intermetallic Zr6Ni16Al7(331) surface (Fm-3m), non-spin-polarized by DFT-r2SCAN -> E_surf 2.25 J/m2
Gd3Ni2Ga9 (Immm), (001) surface by DFT-r2SCAN -> E_surf 1.26 J/m2
strontium nickel molybdenum oxide (Sr2NiMoO6) (I4/m) by r²SCAN+U -> mass density 5.80 g/cm3, formation energy ΔEcp relative to the most competing phases -21 meV atom⁻¹
strontium rhodium antimonide (SrRh6Sb4) (P-6m2) by DFT-r2SCAN -> volume per atom 18.4 Å^3/atom
intermetallic VZn6(3-1-21) surface (R-3) by r²SCAN+rVV10 -> E_surf 1.08 J/m2
Mg2GaPN4 (Pc) by the study of doping limits (r²SCAN, against HSE06's band edges) -> lowest Fermi level attainable by p-type doping, referenced to the VBM 1.47 eV, n-type Fermi-level limit below EC 1.68 eV, larger of the n-type and p-type doping limits 1.68 eV
Al35SbAs36 (P-3m1) by DFT-r2SCAN -> mass density 4.75 g/cm3, formation energy ΔEcp relative to the most competing phases 323 meV atom⁻¹, cohesive energy (E_coh) 3.50 eV/atom, DOS(EF) 0.12 per eV per atom
Zn8Ga15WO32 (R-3m) by DFT-PBEsol -> mass density 6.40 g/cm3, formation energy ΔEcp relative to the most competing phases 48 meV atom⁻¹, DOS(EF) 0.13 per eV per atom